Computed values

Within HSE06 + transition-state theory with a kT/h prefactor, an In dangling bond (backed by two P and one O) near the interface of HfO2 on In-terminated InP(001) (0.9 Å into the InP from interface 2, the lower cation-terminated (001) face of InP against HfO2, total charge +1, reaction: In-H → bare In + H in a nearby bond) (remark: one path at one site in one model; an end point may not be fully relaxed; more than one step, with one saddle converged; the products have a lower arrangement; not checked against measurements) is found to have a common logarithm of the zero-point-corrected back-reaction rate in s⁻¹ at 125 °C of 7.9 and a common logarithm of the zero-point-corrected back-reaction rate in s⁻¹ at 400 °C of 10.2.
near-interface Ge dangling bond (back bonds: 2 Ge, 1 O) in SiO2 on Ge(001) (0.6 Å into the Ge from interface 1, total charge 0, reaction: Ge• + HCl → Ge-Cl + H) was studied in r²SCAN+rVV10 + transition-state theory with a kT/h prefactor (remark: one path at one site in one model; a route with other bond changes is lower; the released atom ends up bonded, not free; an end point may not be fully relaxed; may include a change elsewhere in the stack; more than one step, with one saddle converged; not checked against measurements), where its common logarithm of the zero-point-corrected back-reaction rate in s⁻¹ at 125 °C equals 5.8 and its common logarithm of the zero-point-corrected back-reaction rate in s⁻¹ at 400 °C equals 8.9.
Within RPBE + transition-state theory with a kT/h prefactor, a dangling bond of Si3≡Si• type near the Si(001)/SiO2 interface (model 3) (0.8 Å into the Si from interface 2, total charge 0, reaction: Si• + HF → Si-F + H) (remark: one path at one site in one model; the released atom ends up bonded, not free; the products have a lower arrangement; not checked against measurements) is found to have a common logarithm of the zero-point-corrected back-reaction rate in s⁻¹ at 125 °C of -1.1 and a common logarithm of the zero-point-corrected back-reaction rate in s⁻¹ at 400 °C of 4.9.
Within HSE06 + transition-state theory with a kT/h prefactor, Ge_2Si≡Ge• near SiO2 on relaxed Si0.25Ge0.75(001) (0.5 Å into the Si0.25Ge0.75 from interface 2, total charge 0, reaction: Ge-H + HF → Ge-F + H2) (remark: one path at one site in one model; the products have a lower arrangement; not checked against measurements) is found to have a common logarithm of the zero-point-corrected back-reaction rate in s⁻¹ at 125 °C of 0.0 and a common logarithm of the zero-point-corrected back-reaction rate in s⁻¹ at 400 °C of 5.5.
Within r²SCAN+rVV10 + transition-state theory with a kT/h prefactor, model 2 of the a-HfO2/a-SiO2 interface with a nearby oxygen vacancy (2.6 Å into the amorphous HfO2 from interface 1, total charge 0, reaction: the O vacancy + H2 → 2 H on its cations) (remark: one path at one site in one model; the products have a lower arrangement; not checked against measurements) is found to have a common logarithm of the zero-point-corrected back-reaction rate in s⁻¹ at 125 °C of -17.4 and a common logarithm of the zero-point-corrected back-reaction rate in s⁻¹ at 400 °C of -4.8.
Within HSE06 + transition-state theory with a kT/h prefactor, near-interface Si dangling bond (back bonds: 2 Si, 1 O) in HfSiO4 on Si(001) (0.7 Å into the Si from interface 1, the upper (001) face of Si against HfSiO4, total charge +1, reaction: Si-H + H in a bond of the channel → bare Si + H2) (remark: one path at one site in one model; this method missed its lab check) is found to have a common logarithm of the zero-point-corrected back-reaction rate in s⁻¹ at 125 °C of 4.4 and a common logarithm of the zero-point-corrected back-reaction rate in s⁻¹ at 400 °C of 8.1.